Calculated properties

transition-state theory on ωB97M-V//r²SCAN+rVV10 predicts that the reaction N-H* + Si(nBu)(OH)3 → N-Si(nBu)(OH)2* + H2O (Si(nBu)(OH)3 = butyltrihydroxysilane) on a-Si$_{3}$N$_{4}$ with 4.3 NH$_{2}$/nm² and 4.3 NH/nm² (1.16 nm² slab cell, gas phase at 10 Pa) (remark: r2SCAN+rVV10 missed its lab check on sticking probabilities; its edge-sharing tetrahedra may be unusually reactive; one patch of a glass that a learned potential made; the slab has a lower form; with estimated vibrations) has a log10[k(250 °C)/s⁻¹] for the adsorbed precursor state reacting of -3.3. LAK ΔSCF on r²SCAN geometries gives an In atom (with a share of the trapped electrons; neighbours O at 2.12, 2.15 and 2.16 Å; nearest metal Zn at 3.12 Å; 3.01 Å from the defect) at interstitial H (charge -1; as a hydroxyl; nearest metals Zn at 2.6 Å, In at 2.7 Å, In at 2.8 Å, Zn at 2.9 Å and Zn at 2.9 Å) in indium zinc oxide (amorphous, 1 In per 3 Zn) (remark: not checked against measurements; a learned potential made the glass; it may ionize in a larger cell; metals trap two of the electrons, and in HSE06 such forms are almost never as stable as charge +1; without the cell's charged background, about 0.2 eV higher per unit of positive charge) a core-electron binding energy shift ΔCEBE of In 3d from the In mean in the defect-free film of -0.75 eV. scalar-relativistic r²SCAN predicts that an isolated system of one neutral sulfur atom and one neutral calcium atom (lowest state found, φ defined by V(r) = (Z_1Z_2e²/4πε_0r)φ(r)) (remark: not checked against measurements) has a screening function Φ(R = 0.15 Å) of 0.363, a screening function Φ(R = 0.2 Å) of 0.278, a screening function Φ(R = 0.25 Å) of 0.221, a screening function Φ(R = 0.3 Å) of 0.182, a screening function Φ(R = 0.35 Å) of 0.147 and a screening function Φ(R = 0.4 Å) of 0.118. RPBE//rev-vdW-DF2 gives the reaction AlH(N(CH3)3)* → AlH* + N(CH3)3* on Al-terminated Al3Ti(110) (remark: this method puts whole depositions too far uphill) a ΔE of reaction with adsorbates at infinite separation of 0.00 eV. ωB97M-V//ωB97X-D3(BJ) gives the gas-phase RuOF4···AlCl3 adduct formed prior to ligand exchange to RuOClF3 and AlCl2F (multiplicity: singlet) (remark: not checked against measurements) a H$_{rel}$ (298 K, separated reactants as zero) of -71.7 kJ/mol. ωB97M-V//ωB97X-D3(BJ) gives gas-phase bond cleavage in ReO$_{2}$F⁻ yielding ReO$_{2}$ + F⁻ (remark: not checked against measurements) an energy of dissociation at 0 K of 4.97 eV. RPBE//rev-vdW-DF2 gives adsorbed WO(C$_{2}$H$_{4}$)F$_{3}$ on W(110) (remark: the same calculation in rev-vdW-DF2 missed its lab check) a formation energy relative to W(s), CH$_{4}$(g), HF(g), H$_{2}$O(g) and H$_{2}$(g) of -1.16 eV. PBEsol gives a stack of monoclinic HfO2(010) between W(110) electrodes (at interface 2) (remark: one small model of the interface; the same calculation in HSE06 failed its lab check on electron barriers) an energy separation of the Fermi level above the oxide valence band maximum of 2.80 eV. r²SCAN-D4//ωB97X-D3(BJ) predicts that dissociative electron attachment to gas-phase C$_{5}$F$_{12}$ yielding F⁻ and CF$_{3}$CFCF$_{2}$CF$_{2}$CF$_{3}$ (parent molecule: perfluoropentane) (remark: not checked against measurements) has a thermochemical threshold E$_{th}$(0 K) of 1.45 eV. r²SCAN predicts that an O atom (bonded to 2 In and 2 Zn; 2.59 Å from the defect) at an O vacancy holding two H (charge 0; as two H on metals; the missing O was bonded to 3 In and 1 Zn; nearest metals In at 1.8 Å, Zn at 2.0 Å, In at 2.2 Å, In at 2.6 Å and Ga at 3.5 Å) in amorphous InGaZnO4 (remark: not checked against measurements; a learned potential made the glass; includes a lasting rearrangement of the glass; with the core hole its sign may differ) has an initial-state O 1s core-level shift (CLS) from the mean O binding energy in the defect-free film of 0.25 eV and an O 1s BE shift (initial state only, same atom, defective minus pristine) of -0.04 eV. r²SCAN+rVV10//rev-vdW-DF2 gives tetragonal palladium oxide (P4$_{2}$/mmc, No. 131) (remark: not checked against measurements; counts from a falsely ferromagnetic state of an element) a formation free energy at 200 °C including harmonic vibrational contributions, with solid Pd and O$_{2}$ gas at 1 bar as reference states of -0.370 eV per atom, a formation free energy at 300 °C including harmonic vibrational contributions, with solid Pd and O$_{2}$ gas at 1 bar as reference states of -0.321 eV per atom and a formation free energy at 400 °C including harmonic vibrational contributions, with solid Pd and O$_{2}$ gas at 1 bar as reference states of -0.273 eV per atom. harmonic transition-state theory on rev-vdW-DF2 gives Co/Si-terminated CoSi$_{2}$(110): SiH$_{3}$OC(CH$_{3}$)(CHC(CH$_{3}$)(O))* -> acac* + SiH$_{3}$* (acac: acetylacetonate) (remark: this method missed its lab check on barriers; a lower, chelated state may have been missed; it probably has a faster way to split) a log10 of the rate constant of the forward reaction in s⁻¹ at 200 °C of 3.1, a log10 of the rate constant of the forward reaction in s⁻¹ at 300 °C of 4.7 and a log10 of the rate constant of the forward reaction in s⁻¹ at 400 °C of 5.8. r²SCAN+rVV10 gives an isolated slab of 8 cation layers cleaved from bulk Fm-3m fluorite CeO$_{2}$ parallel to (111) (no adsorbates) (remark: this method missed its lab check) a cation interlayer relaxation Δd_1,2 vs. bulk (counted from the surface inward, top and bottom averaged) of -0.7 %, a cation interlayer relaxation Δd_2,3 vs. bulk (counted from the surface inward, top and bottom averaged) of 0.1 %, a cation interlayer relaxation Δd_3,4 vs. bulk (counted from the surface inward, top and bottom averaged) of 0.1 % and a cation interlayer relaxation Δd_4,5 vs. bulk (counted from the surface inward, top and bottom averaged) of 0.1 %. DD-r²SCAN gives an Ag-on-Hf substitution in baddeleyite-type hafnium oxide (overall spin moment 0 μB when the defect charge is -1, 1 μB when it is -2) (remark: such barriers missed their lab check, and real ones can be far lower) a classical electron-capture energy barrier from the crossing of the configuration-coordinate curves, initial charge -1 of 1.96 eV and an electron capture barrier from Marcus theory (initial charge state -1) of 1.72 eV. RPBE at r²SCAN's lattice gives B on a lattice site adjacent to Pt on a lattice site in diamond cubic silicon (Fd$\bar{3}$m, No. 227) (charge 0, Cs but nearly C3v symmetry, local vibrational mode: the highest of 2, mainly a stretch of Si-B) a vibrational wavenumber in the harmonic approximation using a cell with 64 sites and a single k point of 644 1/cm. DD-r²SCAN gives Hg on Zr's site in monoclinic ZrO2 (P21/c) (net spin 1 μB at charge -1 and 0 μB at charge -2) (remark: one charge is never the lowest (negative U)) a configuration-coordinate difference ΔQ between the q = -1 and q = -2 equilibrium geometries of 2.71 amu^½ Å and a ΔR$_{max}$ between charge states -1 and -2 of 0.16 Å.